First-principles data

## cubic diamond (C), Hf at a substitutional site (Hf_C), charge +1, spin 1/2, about Cs symmetry, nucleus: C with 4 C at 1.49 to 1.58 Å and 1 Hf at 2.54 Å, 1.49 Å from the atom with the most spin, mean of 2 alike
HSE06 results
isotropic ¹³C hyperfine coupling constant: -6.99 MHz
b(¹³C) (where A∥ = a + 2b): 3.00 MHz
spin density integrated over the atom's Voronoi cell: 0.015 electrons
s-projected spin magnetization within the atom's PAW sphere: -0.001 electrons
PAW-sphere p spin population of the atom: 0.006 electrons

## 4H-SiC, C–C defect pair (C_Si–C_Si), 4H polytype, charge +1, spin 1/2, on the quasi-cubic site of Si and the quasi-cubic site of Si, about C1 symmetry, nucleus: C with 3 C at 1.52 to 1.53 Å, part of the defect, 2.73 Å from the atom with the most spin
HSE06 results
isotropic ¹³C hyperfine coupling constant: 8.66 MHz
b(¹³C) (where A∥ = a + 2b): -1.67 MHz
spin density integrated over the atom's Voronoi cell: -0.004 electrons
PAW-sphere p spin population of the atom: -0.014 electrons